half-Heusler MnIrSb, (331) face / r²SCAN / γ_surf 1.29 J m-2
Y3CuO6 [P-1] / Boltzmann equation in the hybrid HSE06 / ratio of coherences' conductivity κ_C to total lattice thermal conductivity at 300 K (Boltzmann equation, HSE06) 6.87 % / κ_L,max/κ_L,min (HSE06, 300 K) 1.4 / lowest principal lattice thermal conductivity κ_lat at T = 300 K with the HSE06 hybrid functional 5.09 W/m-K / HSE06 average phonon linewidth-to-frequency ratio at 300 K 3.2 % / average lattice thermal conductivity at 300 K from the Boltzmann transport equation (HSE06) 6.17 W/m-K
NaLiTa2O4 [P-3m1] / r²SCAN / E_f -2.52 eV atom⁻¹
Cs2KTlF6 [Fm-3m] / r2SCAN+rVV10 / calculated band gap 4.60 eV
gamma-Ca3(PO4)2, (11-20) face / r²SCAN / γ_surf 0.86 J m-2
Y3AlB [Pm-3m] / GGA-PBEsol / net magnetization 0.00 μB per atom
MgRhIn [P4_2/mmc], spin-orbit: if heavy / r²SCAN / r2SCAN electron-phonon resistivity at 300 K in the lowest-resistivity direction, including any SOC correction 4.55 micro-ohm cm / resistivity along the most resistive direction divided by that along the least resistive (r²SCAN, any spin-orbit correction included) 2.78 / phonon-limited resistivity at 77 K from the Ziman formula (r2SCAN, including any spin-orbit correction) 0.97 micro-ohm cm / relative increase in electron-phonon resistivity with temperature at 300 K in r²SCAN (spin-orbit correction included, if any) 0.359 % per K / Drude relaxation time at 300 K 23.1 fs / intraband plasma energy at the r2SCAN level 6.05 eV
GdNbO3 [Pca2_1], (010) face / r²SCAN (remark: may be polar) / γ_surf 1.92 J m-2
InGaAl8Bi2Sb8 [P3m1], temperature: 300 / r²SCAN / κ_ph ∥ c (300 K, BTE, r2SCAN) 7.22 W/m-K
ScTi2B6 [P6/mmm] / r²SCAN / E_f -1.04 eV atom⁻¹
ZrSn2O6 [P42/mnm], (210) surface / r²SCAN / γ_surf 1.53 J m-2
K3TlGeTe4 [P-43n], temperature: 300 / Boltzmann equation in PET-MAD, on a structure that the potential relaxed and DFT didn't / mode-averaged relative phonon linewidth ⟨Γ/ω⟩ (MLFF + BTE, 300 K) 8.11 %
Re2B3 [R-3m] / r2SCAN+rVV10 / D_calc 14.02 g/cm³ / E_hull (compound itself excluded from the hull) 148 meV/atom / cohesive energy per atom 7.26 eV atom⁻¹ / density of states at the Fermi energy 0.37 per eV per atom
Pa2AlGe5 [P4/mmm] / r²SCAN / shear modulus of elasticity 63 GPa / modulus of elasticity in tension 158 GPa
Mn4GaS5 [I4/m] / r²SCAN / net magnetization 0.00 μB per atom
TeSe [P3_221] / r2SCAN+D4 / D_calc 5.54 g/cm³ / E_hull (compound itself excluded from the hull) 0 meV/atom